Q: What does r2SCAN give for a Na_Sr center in tetragonal SrCa₂Cu₂ (P4/mbm, no. 127) (1 out of 6)?
A: The substitution energy is 0.1 eV.

Task: estimate the HSE06 result for a Se_Te center in trigonal Pd₂BiTe₃ (P-3m1, no. 164) (1 out of 18).
Answer: substitution energy 0.1 eV

Task: estimate the r2SCAN+rVV10 result for Cd substituting for In in YTl2InBr6 (R3) (1 in 4) (remark: doubtful: it relaxed to a cell whose proportions differ from the given one's by over 8%).
Answer: substitution energy 0.9 eV

Q: What does r2SCAN+rVV10 give for a Na_Sr center (14-fold site) in tetragonal Sr₅Bi₂O₂ (P4/mmm, no. 123) (1 out of 20)?
A: The substitution energy is 2.2 eV.